Relaxed structures from a DFT study of B on Si's site near the interface of SiO2 on Si(001) (model 3)

They can include metastable forms and reference structures, such as a clean host or a free molecule. Learned potentials proposed many of the starting structures, and made any amorphous part.

A periodic cell (BH6O69Si132, net moment 1 μB), relaxed in r2SCAN:
208
Lattice="10.8886 0 0 0 10.8886 0 0.5359 0.1607 30.0152" pbc="T T T"
O 2.853 8.223 0.112
O 8.291 2.668 0.192
Si 1.711 7.123 0.543
Si 4.005 9.377 0.475
Si 7.196 1.492 0.626
Si 4.423 4.06 0.581
Si 1.302 1.285 0.659
Si 7.453 7.368 0.716
Si 9.144 9.086 0.687
Si 9.399 3.742 0.769
Si 2.855 5.411 1.81
Si 2.865 0.037 1.905
Si 8.315 5.506 1.931
Si 0.11 8.207 1.929
Si 5.586 8.229 1.883
Si 5.694 2.734 2.027
Si 8.299 10.842 2.042
Si 0.052 2.619 2.122
Si 4.243 6.777 3.208
Si 4.235 1.377 3.293
Si 1.495 4.095 3.268
Si 9.725 6.782 3.326
Si 1.481 9.579 3.282
Si 6.981 4.151 3.355
Si 6.855 9.561 3.362
Si 9.632 1.268 3.454
Si 2.865 8.158 4.602
Si 5.545 0.036 4.734
Si 2.86 2.741 4.656
Si 8.303 2.737 4.731
Si 0.174 5.434 4.703
Si 5.566 5.475 4.689
Si 8.293 8.163 4.657
Si 0.154 10.847 4.769
Si 4.214 4.101 6.038
Si 1.529 6.82 6.029
Si 4.187 9.518 6.032
Si 1.506 1.377 6.052
Si 6.924 1.391 6.078
Si 9.692 4.078 6.066
Si 6.941 6.823 6.05
Si 9.643 9.498 6.071
Si 0.147 2.718 7.443
Si 5.57 2.753 7.429
Si 8.309 5.444 7.408
Si 2.869 5.463 7.424
Si 0.142 8.149 7.412
Si 5.567 8.185 7.416
Si 2.846 10.888 7.414
Si 8.296 10.9 7.429
Si 4.205 1.379 8.759
Si 9.658 1.364 8.808
Si 1.512 4.086 8.784
Si 6.949 4.099 8.79
Si 4.226 6.823 8.802
Si 9.675 6.791 8.771
Si 1.48 9.53 8.778
Si 6.918 9.552 8.786
Si 11.032 5.43 10.142
Si 8.293 8.157 10.104
Si 5.55 10.936 10.138
Si 2.877 2.732 10.154
Si 8.293 2.736 10.178
Si 5.601 5.459 10.161
Si 2.846 8.19 10.161
Si 11.022 10.881 10.164
Si 1.52 1.361 11.504
Si 6.878 1.404 11.534
Si 4.248 4.093 11.525
Si 9.679 4.095 11.533
Si 1.503 6.779 11.507
Si 6.966 6.822 11.521
Si 9.626 9.5 11.479
Si 4.194 9.594 11.511
Si 10.96 8.095 12.825
Si 5.584 8.23 12.811
Si 8.215 10.848 12.801
Si 11.062 2.715 12.854
Si 2.912 5.457 12.885
Si 8.325 5.461 12.915
Si 2.853 10.933 12.941
Si 5.565 2.781 12.982
Si 9.599 1.319 14.061
Si 1.431 9.445 14.123
Si 1.565 4.063 14.225
Si 4.285 6.897 14.202
Si 6.97 4.17 14.342
Si 9.662 6.802 14.331
Si 6.889 9.534 14.256
Si 4.203 1.418 14.38
Si 10.882 10.76 15.388
Si 8.38 2.683 15.527
Si 2.815 8.182 15.514
Si 11.102 5.398 15.589
Si 5.769 5.771 15.659
Si 8.259 8.202 15.651
Si 5.582 10.912 15.682
Si 3.046 2.982 15.764
O 1.056 0.899 16.099
Si 10.107 3.657 16.785
Si 7.267 1.167 16.933
Si 4.222 4.639 16.875
Si 1.789 6.573 16.891
Si 3.997 9.637 16.889
Si 9.403 9.768 16.914
Si 0.816 2.015 17.252
O 2.333 2.615 17.252
Si 6.909 7.147 17.275
O 3.014 5.62 17.423
O 8.347 10.921 17.439
H 3.078 10.575 17.594
H 9.69 4.046 18.143
O 6.762 2.024 18.226
O 5.018 4.024 18.152
O 1.071 7.223 18.196
O 9.994 9.01 18.241
Si 5.362 8.549 18.4
O 11.183 1.221 18.56
Si 6.315 3.427 18.903
O 7.555 4.484 18.928
O 9.56 6.455 18.958
Si 10.621 7.691 18.965
Si 7.984 6.048 19.166
O 5.963 9.841 19.237
O 4.761 7.524 19.542
Si 10.929 1.235 20.158
O 5.855 3.14 20.404
O 9.345 1.182 20.541
O 11.058 8.128 20.455
O 0.7 2.598 20.683
Si 5.654 10.409 20.735
O 0.716 10.768 20.749
O 4.682 0.807 20.786
O 7.73 6.357 20.753
O 3.279 2.972 21.063
Si 4.559 7.671 21.156
Si 4.743 2.354 21.272
O 1.595 4.968 21.41
Si 10.952 9.435 21.41
O 7.055 10.875 21.355
O 3.034 7.269 21.505
O 4.919 9.207 21.545
Si 1.795 3.352 21.594
Si 8.604 0.242 21.656
O 9.371 9.705 21.655
O 5.52 6.685 21.99
Si 7.026 6.148 22.214
Si 2.323 6.077 22.341
O 7.022 4.585 22.665
O 5.268 2.53 22.793
O 0.808 9.166 22.806
O 8.722 0.935 23.095
O 1.513 2.838 23.096
O 3.468 5.247 23.129
O 1.317 6.689 23.439
O 7.7 7.026 23.398
Si 6.253 3.518 23.631
H 1.96 3.247 23.845
Si 0.666 8.067 23.984
O 10.012 7.796 24.292
O 7.26 2.591 24.483
Si 8.098 1.202 24.56
O 5.366 4.383 24.674
Si 3.941 5.13 24.661
Si 8.565 7.288 24.754
O 7.183 10.83 25.017
O 2.784 4.212 25.34
O 4.068 6.594 25.311
O 1.391 8.596 25.306
O 9.378 1.425 25.527
O 8.717 5.851 25.519
O 7.961 8.416 25.75
O 5.462 8.828 25.809
H 2.911 10.539 25.871
Si 6.879 9.616 26.083
O 0.836 2.65 26.178
Si 4.577 7.634 26.453
Si 2.2 9.4 26.455
Si 10.216 2.228 26.638
Si 2.13 3.505 26.639
O 9.427 3.618 26.948
Si 9.023 5.192 26.964
O 3.258 8.331 27.1
O 3.237 2.543 27.297
O 5.435 4.014 27.435
O 5.417 6.724 27.518
O 10.276 6.019 27.622
O 1.147 9.96 27.56
O 6.909 10.226 27.56
O 1.718 4.69 27.66
O 5.475 1.296 27.791
O 10.397 1.198 27.891
O 7.684 5.347 27.856
Si 4.697 2.66 28.008
Si 6.086 5.356 28.079
B 6.168 0.201 28.48
Si 0.629 5.497 28.527
Si 11.051 10.756 28.556
O 9.943 9.715 29.14
O 5.163 10.246 29.21
O 1.416 6.709 29.263
H 7.702 7.286 29.303
O 7.121 0.812 29.448
H 2.323 2.374 29.648
O 4.432 3.052 29.585
O 10.88 4.463 29.59
O 5.815 5.298 29.694
O 0.952 0.304 29.904

A periodic cell (BH6O69Si132, charge -1), relaxed in r2SCAN:
208
Lattice="10.8886 0 0 0 10.8886 0 0.5359 0.1607 30.0152" pbc="T T T"
O 2.691 8.153 0.086
O 8.293 2.662 0.223
Si 4.428 4.062 0.6
Si 1.614 7.067 0.598
Si 1.331 1.308 0.743
Si 7.195 1.51 0.671
O 5.077 9.005 0.692
Si 9.192 9.066 0.732
Si 9.428 3.704 0.811
Si 7.584 7.289 0.773
Si 2.818 5.375 1.797
Si 5.734 8.142 1.905
Si 2.852 10.876 1.908
Si 5.672 2.718 2.033
Si 8.388 5.449 1.981
Si 0.109 8.191 1.998
Si 8.27 10.809 2.028
Si 0.046 2.599 2.165
Si 4.228 6.769 3.177
Si 4.198 1.347 3.292
Si 1.499 4.071 3.301
Si 1.478 9.59 3.325
Si 6.981 4.127 3.37
Si 9.733 6.773 3.391
Si 6.877 9.538 3.419
Si 9.604 1.237 3.469
Si 2.866 8.151 4.588
Si 5.537 0.032 4.731
Si 2.871 2.724 4.67
Si 8.293 2.715 4.736
Si 0.191 5.421 4.732
Si 5.555 5.471 4.666
Si 8.303 8.149 4.704
Si 0.13 10.829 4.785
Si 4.21 4.103 6.046
Si 1.544 6.821 6.044
Si 4.186 9.505 6.03
Si 1.497 1.366 6.056
Si 6.911 1.382 6.091
Si 9.688 4.06 6.073
Si 6.925 6.806 6.058
Si 9.64 9.495 6.112
Si 0.147 2.708 7.444
Si 5.565 2.754 7.428
Si 8.303 5.431 7.403
Si 2.875 5.463 7.432
Si 0.149 8.144 7.421
Si 5.563 8.179 7.416
Si 2.841 10.877 7.405
Si 8.282 10.894 7.441
Si 4.199 1.373 8.754
Si 9.655 1.359 8.812
Si 1.511 4.082 8.784
Si 6.948 4.093 8.793
Si 4.226 6.822 8.812
Si 9.673 6.783 8.768
Si 1.485 9.526 8.786
Si 6.909 9.546 8.795
Si 2.876 2.728 10.146
Si 11.031 5.426 10.137
Si 8.294 8.152 10.099
Si 5.544 10.936 10.136
Si 8.295 2.734 10.175
Si 5.604 5.458 10.16
Si 2.849 8.19 10.164
Si 11.023 10.878 10.161
Si 1.52 1.36 11.501
Si 6.88 1.401 11.528
Si 4.249 4.091 11.518
Si 9.68 4.094 11.53
Si 1.503 6.778 11.501
Si 6.969 6.821 11.519
Si 9.627 9.497 11.475
Si 4.193 9.596 11.513
Si 11.065 2.717 12.848
Si 10.962 8.095 12.818
Si 5.588 8.234 12.803
Si 8.219 10.849 12.794
Si 2.914 5.458 12.873
Si 8.329 5.462 12.909
Si 2.854 10.935 12.937
Si 5.57 2.782 12.971
Si 9.603 1.321 14.055
Si 1.431 9.447 14.116
Si 1.568 4.067 14.214
Si 4.287 6.901 14.19
Si 6.892 9.538 14.249
Si 6.975 4.171 14.333
Si 9.666 6.803 14.324
Si 4.209 1.422 14.37
Si 10.889 10.765 15.38
Si 8.385 2.686 15.52
Si 2.818 8.185 15.504
Si 11.108 5.402 15.582
Si 5.776 5.778 15.644
Si 8.266 8.209 15.641
Si 3.06 2.993 15.741
Si 5.588 10.919 15.674
O 1.069 0.895 16.099
Si 10.116 3.658 16.776
Si 7.275 1.171 16.925
Si 4.229 4.648 16.855
Si 1.798 6.575 16.88
Si 3.999 9.644 16.876
Si 9.409 9.775 16.902
Si 0.838 2.028 17.233
O 2.353 2.626 17.235
Si 6.912 7.156 17.258
O 3.022 5.623 17.421
O 8.355 10.926 17.44
H 3.087 10.575 17.599
O 5.025 4.027 18.135
H 9.707 4.036 18.142
O 6.773 2.026 18.227
O 1.082 7.225 18.192
O 10.004 9.018 18.235
Si 5.366 8.555 18.381
O 0.352 1.25 18.564
Si 6.323 3.436 18.884
O 7.562 4.493 18.921
O 9.567 6.46 18.948
Si 10.63 7.696 18.948
Si 7.988 6.061 19.14
O 5.975 9.844 19.227
O 4.758 7.542 19.536
Si 10.948 1.25 20.148
O 5.856 3.159 20.388
O 11.065 8.132 20.443
O 9.351 1.187 20.478
O 0.696 2.604 20.729
O 7.732 6.379 20.73
Si 5.657 10.425 20.713
O 0.718 10.778 20.748
O 4.682 0.821 20.761
O 3.283 2.983 21.066
Si 4.562 7.694 21.145
Si 4.751 2.366 21.252
O 7.054 10.905 21.34
O 1.611 4.98 21.442
Si 10.945 9.44 21.39
O 3.041 7.286 21.509
O 4.922 9.231 21.536
Si 8.612 0.26 21.599
Si 1.807 3.363 21.618
O 9.36 9.713 21.613
O 5.527 6.715 21.983
Si 7.032 6.173 22.189
Si 2.342 6.098 22.36
O 7.022 4.61 22.639
O 5.29 2.53 22.771
O 0.781 9.178 22.796
O 8.774 0.978 23.024
O 1.552 2.856 23.127
O 3.492 5.287 23.157
O 7.714 7.048 23.374
O 1.337 6.718 23.454
Si 6.267 3.532 23.6
H 1.989 3.292 23.867
Si 0.669 8.092 23.988
O 10.023 7.788 24.307
O 7.307 2.62 24.431
Si 8.151 1.238 24.485
O 5.378 4.363 24.661
Si 3.976 5.153 24.688
Si 8.566 7.294 24.741
O 7.209 10.864 24.907
O 4.176 6.614 25.331
O 1.394 8.658 25.289
O 2.797 4.262 25.366
O 9.416 1.423 25.472
O 8.671 5.867 25.517
O 7.958 8.457 25.709
O 5.467 8.926 25.844
H 2.929 10.57 25.888
Si 6.906 9.679 25.99
O 0.847 2.671 26.196
Si 4.606 7.692 26.474
Si 2.198 9.439 26.464
Si 10.22 2.226 26.621
Si 2.146 3.524 26.658
O 9.376 3.593 26.885
Si 9 5.175 26.951
O 3.245 8.334 27.066
O 3.284 2.549 27.265
O 5.348 4.199 27.388
O 7.003 10.41 27.445
O 1.135 9.989 27.548
O 5.675 1.522 27.575
O 10.281 5.965 27.576
O 5.484 6.861 27.563
O 1.741 4.685 27.698
O 10.354 1.182 27.856
Si 4.736 2.791 27.948
O 7.675 5.34 27.855
B 6.592 0.649 28.132
Si 6.086 5.457 28.118
Si 0.59 5.445 28.548
Si 11.062 10.784 28.578
O 9.98 9.73 29.178
O 7.184 0.956 29.322
O 1.281 6.662 29.327
H 7.759 7.23 29.371
O 4.547 3.04 29.535
O 10.824 4.359 29.533
O 5.806 5.331 29.713
H 2.415 2.444 29.802
O 0.98 0.404 29.868
Si 4.199 9.705 29.975

A periodic cell (BH6O69Si132, charge -1), relaxed in r2SCAN:
208
Lattice="10.8886 0 0 0 10.8886 0 0.5359 0.1607 30.0152" pbc="T T T"
O 2.842 8.222 0.117
O 8.27 2.67 0.195
Si 3.99 9.377 0.504
Si 4.405 4.07 0.623
Si 1.701 7.126 0.577
Si 1.289 1.292 0.699
Si 7.179 1.492 0.662
Si 9.14 9.089 0.73
Si 9.376 3.738 0.792
Si 7.448 7.375 0.753
Si 2.836 5.416 1.822
Si 2.854 0.035 1.923
Si 8.306 5.503 1.945
Si 0.105 8.205 1.943
Si 5.57 8.234 1.897
Si 5.684 2.738 2.035
Si 8.284 10.85 2.05
Si 10.911 2.62 2.143
Si 4.231 6.777 3.231
Si 4.221 1.384 3.309
Si 1.478 4.095 3.285
Si 9.716 6.781 3.343
Si 1.467 9.58 3.311
Si 6.97 4.151 3.378
Si 6.842 9.566 3.377
Si 9.617 1.26 3.486
Si 2.853 8.159 4.609
Si 5.53 0.038 4.742
Si 2.845 2.742 4.664
Si 8.29 2.736 4.738
Si 0.16 5.434 4.716
Si 5.553 5.472 4.698
Si 8.278 8.166 4.66
Si 0.143 10.849 4.785
Si 1.517 6.822 6.043
Si 4.172 9.519 6.045
Si 1.495 1.38 6.07
Si 6.909 1.394 6.092
Si 4.198 4.101 6.053
Si 9.676 4.076 6.081
Si 6.928 6.824 6.061
Si 9.628 9.497 6.085
Si 5.553 2.753 7.436
Si 8.293 5.444 7.413
Si 2.854 5.463 7.431
Si 11.014 8.149 7.419
Si 5.555 8.187 7.421
Si 2.833 10.889 7.422
Si 8.281 10.9 7.434
Si 0.133 2.719 7.452
Si 4.191 1.379 8.772
Si 9.643 1.364 8.818
Si 1.497 4.088 8.795
Si 6.934 4.1 8.799
Si 4.212 6.824 8.811
Si 9.66 6.79 8.782
Si 1.464 9.53 8.787
Si 6.903 9.554 8.796
Si 8.278 8.158 10.11
Si 5.537 10.937 10.147
Si 2.862 2.733 10.16
Si 8.278 2.736 10.183
Si 11.016 5.431 10.15
Si 5.586 5.46 10.167
Si 2.83 8.191 10.166
Si 11.007 10.881 10.17
Si 1.505 1.362 11.513
Si 6.865 1.404 11.544
Si 4.233 4.094 11.533
Si 9.664 4.095 11.541
Si 1.488 6.781 11.515
Si 6.95 6.823 11.529
Si 9.61 9.501 11.488
Si 4.179 9.594 11.519
Si 10.945 8.097 12.832
Si 5.568 8.231 12.817
Si 8.202 10.849 12.811
Si 11.047 2.716 12.861
Si 2.897 5.458 12.891
Si 8.309 5.462 12.921
Si 2.838 10.933 12.948
Si 5.549 2.781 12.988
Si 9.586 1.32 14.072
Si 1.414 9.447 14.132
Si 1.55 4.064 14.232
Si 4.27 6.899 14.21
Si 6.954 4.171 14.349
Si 9.646 6.803 14.338
Si 6.872 9.534 14.264
Si 4.187 1.419 14.389
Si 10.866 10.759 15.398
Si 8.363 2.684 15.535
Si 2.799 8.183 15.523
Si 11.087 5.399 15.596
Si 5.753 5.771 15.668
Si 8.241 8.201 15.66
Si 5.566 10.913 15.691
Si 3.03 2.983 15.771
O 1.04 0.888 16.127
Si 10.091 3.657 16.791
Si 7.252 1.168 16.941
Si 4.205 4.639 16.882
Si 1.774 6.573 16.898
Si 3.982 9.637 16.9
Si 9.385 9.767 16.919
Si 0.8 2.018 17.264
O 2.316 2.618 17.263
Si 6.892 7.146 17.286
O 2.998 5.62 17.437
O 8.332 10.922 17.452
H 3.068 10.572 17.613
O 6.748 2.024 18.239
O 5.001 4.024 18.164
H 9.677 4.045 18.152
O 1.054 7.22 18.207
O 9.977 9.01 18.25
Si 5.347 8.547 18.41
O 11.173 1.238 18.584
Si 6.299 3.427 18.912
O 7.538 4.484 18.945
O 9.543 6.455 18.975
Si 10.605 7.692 18.972
Si 7.967 6.049 19.179
O 5.951 9.837 19.254
O 4.744 7.526 19.558
Si 10.913 1.241 20.179
O 5.837 3.139 20.414
O 11.044 8.131 20.463
O 9.329 1.184 20.56
O 0.68 2.599 20.721
Si 5.64 10.408 20.749
O 4.667 0.805 20.8
O 7.718 6.355 20.769
O 0.699 10.77 20.765
O 3.263 2.969 21.076
Si 4.546 7.67 21.171
Si 4.729 2.353 21.284
O 1.584 4.968 21.436
Si 10.935 9.434 21.422
O 7.04 10.877 21.371
O 3.022 7.268 21.523
Si 1.785 3.353 21.622
O 4.905 9.207 21.561
Si 8.589 0.242 21.673
O 9.354 9.704 21.664
O 5.507 6.685 22.004
Si 7.013 6.146 22.232
Si 2.312 6.078 22.366
O 7.006 4.582 22.677
O 5.254 2.53 22.804
O 0.791 9.165 22.817
O 8.711 0.93 23.113
O 1.515 2.839 23.125
O 3.456 5.25 23.153
O 7.686 7.021 23.418
O 1.3 6.694 23.456
Si 6.238 3.515 23.647
H 1.952 3.253 23.878
Si 0.648 8.071 24.002
O 9.993 7.799 24.301
O 7.247 2.587 24.491
Si 8.088 1.199 24.581
O 5.352 4.379 24.688
Si 3.928 5.128 24.69
Si 8.55 7.288 24.777
O 7.171 10.828 25.032
O 4.059 6.593 25.332
O 1.374 8.604 25.32
O 2.768 4.21 25.36
O 9.368 1.43 25.541
O 8.709 5.853 25.539
O 7.946 8.419 25.766
O 5.447 8.828 25.825
H 2.895 10.539 25.89
Si 6.863 9.618 26.11
O 0.82 2.655 26.201
Si 4.563 7.636 26.479
Si 2.181 9.405 26.478
Si 10.2 2.228 26.665
Si 2.114 3.509 26.67
O 9.406 3.617 26.961
Si 9.009 5.193 26.991
O 3.238 8.33 27.112
O 3.223 2.547 27.32
O 5.413 4.024 27.454
O 5.404 6.729 27.539
O 10.264 6.017 27.643
O 1.124 9.964 27.572
O 6.893 10.233 27.578
O 1.703 4.701 27.676
O 5.461 1.307 27.818
O 10.378 1.193 27.906
O 7.665 5.351 27.869
Si 4.682 2.668 28.043
Si 6.068 5.359 28.111
B 6.152 0.207 28.52
Si 0.614 5.498 28.561
Si 11.036 10.756 28.587
O 9.936 9.714 29.171
O 5.145 10.248 29.229
O 1.399 6.709 29.291
H 7.703 7.298 29.336
O 7.107 0.807 29.474
O 4.413 3.068 29.609
O 10.863 4.449 29.603
H 2.312 2.387 29.695
O 5.8 5.303 29.719
O 0.951 0.315 29.915

A periodic cell (BH6O69Si132, charge -1), relaxed in r2SCAN:
208
Lattice="10.8886 0 0 0 10.8886 0 0.5359 0.1607 30.0152" pbc="T T T"
O 2.795 8.045 0.126
O 8.277 2.687 0.226
Si 4.41 4.056 0.607
Si 1.644 7.022 0.606
Si 1.23 1.446 0.717
Si 7.197 1.521 0.679
Si 9.162 9.078 0.725
O 3.67 10.444 0.684
Si 9.37 3.773 0.818
Si 7.459 7.369 0.774
Si 2.818 5.352 1.835
Si 2.805 0.207 1.902
Si 5.558 8.194 1.878
Si 5.68 2.74 2.038
Si 8.318 5.524 1.955
Si 0.107 8.188 1.955
Si 8.253 10.814 2.035
Si 10.852 2.663 2.203
Si 4.251 6.736 3.217
Si 4.225 1.412 3.348
Si 1.48 4.077 3.327
Si 1.509 9.583 3.255
Si 6.987 4.147 3.375
Si 9.714 6.794 3.368
Si 6.818 9.515 3.364
Si 9.58 1.234 3.482
Si 2.877 8.147 4.573
Si 5.544 0.025 4.731
Si 2.85 2.746 4.709
Si 8.284 2.723 4.746
Si 0.168 5.443 4.729
Si 5.55 5.45 4.698
Si 8.281 8.178 4.674
Si 0.159 10.834 4.746
Si 1.541 6.831 6.034
Si 4.18 9.508 6.027
Si 1.492 1.36 6.066
Si 6.912 1.378 6.097
Si 4.22 4.095 6.079
Si 9.683 4.069 6.077
Si 6.931 6.815 6.051
Si 9.656 9.491 6.083
Si 0.142 2.712 7.446
Si 5.565 2.734 7.449
Si 8.3 5.439 7.404
Si 2.872 5.471 7.431
Si 0.15 8.147 7.418
Si 5.564 8.181 7.41
Si 2.841 10.873 7.412
Si 8.305 10.895 7.427
Si 4.199 1.362 8.769
Si 9.657 1.361 8.815
Si 1.513 4.085 8.783
Si 6.949 4.093 8.795
Si 4.228 6.827 8.811
Si 9.675 6.784 8.768
Si 1.483 9.523 8.789
Si 6.92 9.546 8.78
Si 2.877 2.729 10.15
Si 11.032 5.426 10.137
Si 8.295 8.152 10.097
Si 5.554 10.927 10.137
Si 8.296 2.735 10.178
Si 5.603 5.459 10.159
Si 2.85 8.191 10.167
Si 11.025 10.879 10.164
Si 1.522 1.36 11.505
Si 6.882 1.401 11.529
Si 4.25 4.091 11.52
Si 9.684 4.093 11.533
Si 1.504 6.777 11.503
Si 6.971 6.82 11.519
Si 9.627 9.497 11.475
Si 4.201 9.591 11.515
Si 10.963 8.094 12.818
Si 5.591 8.229 12.808
Si 8.221 10.848 12.796
Si 11.067 2.716 12.852
Si 2.915 5.457 12.877
Si 8.331 5.462 12.91
Si 2.859 10.934 12.937
Si 5.572 2.781 12.972
Si 9.605 1.319 14.058
Si 1.433 9.445 14.115
Si 1.571 4.067 14.219
Si 4.289 6.897 14.195
Si 6.977 4.17 14.335
Si 9.668 6.802 14.327
Si 6.895 9.536 14.251
Si 4.213 1.422 14.371
Si 10.892 10.764 15.38
Si 8.388 2.685 15.523
Si 2.818 8.183 15.505
Si 11.11 5.401 15.589
Si 5.778 5.775 15.65
Si 8.27 8.21 15.644
Si 3.064 2.993 15.744
Si 5.591 10.918 15.675
O 1.074 0.896 16.094
Si 10.118 3.654 16.781
Si 7.276 1.171 16.928
Si 4.231 4.647 16.863
Si 1.798 6.576 16.886
Si 3.999 9.644 16.872
Si 9.413 9.775 16.906
Si 0.843 2.024 17.233
O 2.357 2.623 17.238
Si 6.915 7.156 17.261
O 3.023 5.624 17.425
O 8.358 10.927 17.442
H 3.088 10.574 17.598
O 5.023 4.027 18.147
H 9.707 4.031 18.147
O 6.773 2.027 18.228
O 1.085 7.227 18.2
O 10.005 9.019 18.241
Si 5.363 8.555 18.377
O 0.362 1.237 18.562
Si 6.323 3.434 18.891
O 7.56 4.493 18.93
O 9.569 6.46 18.952
Si 10.63 7.697 18.955
Si 7.989 6.061 19.145
O 5.964 9.845 19.226
O 4.75 7.54 19.527
Si 10.952 1.241 20.145
O 5.859 3.148 20.396
O 9.354 1.172 20.465
O 11.059 8.133 20.453
O 0.693 2.598 20.725
O 7.736 6.381 20.735
Si 5.656 10.416 20.718
O 4.685 0.814 20.785
O 0.727 10.774 20.755
O 3.282 2.976 21.061
Si 4.556 7.684 21.137
Si 4.75 2.364 21.262
O 7.061 10.884 21.335
O 1.607 4.973 21.432
Si 10.954 9.44 21.404
O 3.035 7.279 21.502
O 4.924 9.217 21.537
Si 8.613 0.262 21.598
Si 1.805 3.357 21.611
O 9.374 9.722 21.647
O 5.517 6.694 21.967
Si 7.025 6.166 22.188
Si 2.339 6.089 22.352
O 7.026 4.603 22.638
O 5.276 2.544 22.784
O 0.802 9.172 22.805
O 8.754 1.016 23.006
O 1.551 2.854 23.122
O 3.486 5.274 23.15
O 7.684 7.044 23.382
O 1.339 6.705 23.452
Si 6.26 3.542 23.611
H 1.993 3.288 23.86
Si 0.663 8.074 23.984
O 10.01 7.766 24.26
Si 8.141 1.246 24.476
O 7.286 2.623 24.452
O 5.384 4.398 24.665
Si 3.974 5.176 24.683
Si 8.56 7.288 24.732
O 7.211 10.857 24.884
O 4.154 6.653 25.298
O 1.351 8.621 25.316
O 2.812 4.276 25.382
O 9.414 1.429 25.453
O 8.669 5.868 25.519
O 7.981 8.461 25.701
H 2.899 10.544 25.844
O 5.49 8.927 25.873
Si 6.931 9.681 25.987
O 0.854 2.667 26.167
Si 4.612 7.691 26.477
Si 2.183 9.421 26.455
Si 10.226 2.229 26.598
Si 2.147 3.518 26.654
O 9.392 3.599 26.874
Si 9.008 5.178 26.951
O 3.25 8.344 27.067
O 3.273 2.533 27.268
O 5.406 4.104 27.403
O 7.081 10.437 27.422
O 5.468 6.777 27.511
O 10.289 5.973 27.571
O 1.159 9.998 27.565
O 5.593 1.416 27.652
O 1.726 4.657 27.707
O 10.36 1.187 27.833
O 7.689 5.328 27.868
Si 4.717 2.743 27.98
Si 6.094 5.406 28.108
B 6.607 0.62 28.151
Si 0.592 5.448 28.55
Si 11.066 10.801 28.573
O 9.986 9.753 29.179
O 7.214 0.955 29.325
O 1.318 6.656 29.313
H 7.711 7.287 29.354
O 4.497 3.029 29.558
O 10.806 4.393 29.554
O 5.784 5.311 29.701
O 0.988 0.459 29.849
H 2.278 2.601 29.775
Si 4.714 9.178 29.965
